DFT results

Compound & Case & Method & Remark & Result \\
\hline
amorphous indium zinc oxide with an atomic In:Zn ratio of 1:1 & O atom (bonded to 2 In and 2 Zn at 1.98 to 2.31 Å), defect-free, melt-quenched sample 5 & r2SCAN with semicore states & such values missed their lab check; a learned potential made the glass & ¹⁷O QCC (C_Q) 1.71 MHz \\
amorphous gallium zinc oxide with an atomic Ga:Zn ratio of 1:5 & Zn atom (bonded to 4 O; 2.46 Å from the defect) at interstitial H (charge -1; as a hydroxyl; nearest metals Zn at 2.4 Å, Zn at 2.4 Å, Zn at 2.5 Å, Ga at 2.6 Å and Zn at 2.8 Å) & HSE06 on r2SCAN geometries & such values missed their lab check; a learned potential made the glass; metals trap two of the electrons, and in HSE06 such forms are almost never as stable as charge +1 & ⁶⁷Zn quadrupolar coupling constant C_Q -22.5 MHz \\
wurtzite gallium mononitride & defect pair of a Be-on-Ga substitution and a B-on-Ga substitution (BeGa–BGa), lowest-energy configuration for each charge state & DD-r2SCAN & not checked against measurements & algebraically smallest eigenvalue of P$_{ij}$, the elastic dipole tensor, in the 0 charge state (positive if the crystal expands) -23.1 eV; intermediate eigenvalue of the elastic dipole tensor in charge state 0 (positive for lattice expansion) -23.0 eV; largest principal value of the elastic dipole tensor in charge state 0 (positive for lattice expansion) -14.4 eV \\
ZB indium monophosphide & Bi-on-In substitution (BiIn), total magnetization (μB): 0 for q = +2, 1 for q = +1 & DD-r2SCAN & - & transition level ε(2+/+) measured from the VBM 0.25 eV; transition level ε(2+/+) measured down from the CBM 1.23 eV \\